DFT results

| formula | case | theory | remark | M_tot per dopant [Bohr magnetons] | local spin moment m_N [Bohr magnetons] | magnetic moment on the neighbours of N [Bohr magnetons] |
|---|---|---|---|---|---|---|
| 4H-SiC (space group P6₃mc) in which N replaces 6.25% of the Si atoms (3.0×10²¹ cm⁻³) | periodic array of neutral dopants, site beside 4 C (quasi-cubic), at the undoped r2SCAN lattice, site symmetry m, no spin-orbit coupling | TASK on r²SCAN geometries | not checked against measurements; another form is close in energy, and other methods may prefer it | 1 | 0.39 | 0.19 |